DFT results

* FePd2O6 (P-31m), sheet, 1 layer: rVV10 (remark: doubtful) formation enthalpy -0.66 eV atom⁻¹
* NaReF6 (Fm-3m, No. 225): SevenNet-0 (machine-learned potential) formation enthalpy -2.35 eV atom⁻¹
* Ag2Ga2TeSe3 (P1, No. 1): PET-OMat-S (machine-learned potential) formation enthalpy -0.30 eV atom⁻¹
* V2Sn3Te10 (C2/m): BLYP (remark: doubtful: it includes the strain energy of another functional's geometry) formation enthalpy -0.01 eV atom⁻¹